DFT-PBEsol gives Cl substituting for O in ScGeO [P4/nmm] (1 in 8) a substitution energy of 4.50 eV.